r2SCAN+rVV10 run on antipolar orthorhombic Hf0.5Zr0.5O2 (Pbca) with 3.12% of the cations replaced by Ta and 1.56% of the anions by N, stress-free, one quasi-random Zr16Hf15TaO63N cell finished: Q_Bader(Ta), mean = 2.96 e, Q_Bader(Hf), mean = 2.73 e, Q_Bader(Zr), mean = 2.69 e, Q_Bader(N), mean = -1.63 e, Q_Bader(O), mean = -1.35 e
r2SCAN+rVV10 run on ZrO2, antipolar o-phase (Pbca), Ta on 12.5% and compensating vacancies on 3.12% of cation sites, stress-free, one quasi-random Zr27Ta4O64 cell finished: Q_Bader(Ta), mean = 3.02 e, Q_Bader(Zr), mean = 2.69 e, Q_Bader(O), mean = -1.32 e
DFT-r2SCAN run on TaB2 (space group P6/mmm) finished: mean net Bader charge per Ta atom = 1.48 e, mean net Bader charge per B atom = -0.74 e
r2SCAN+rVV10 run on Sr+Ta co-substituted ZrO2 with the tetragonal P42/nmc structure (cation-site fractions: 3.12% Sr, 6.25% Ta), stress-free, one quasi-random Zr29Ta2SrO64 cell finished: Q_Bader(Ta), mean = 3.00 e, Q_Bader(Zr), mean = 2.70 e, Q_Bader(Sr), mean = 1.59 e, Q_Bader(O), mean = -1.34 e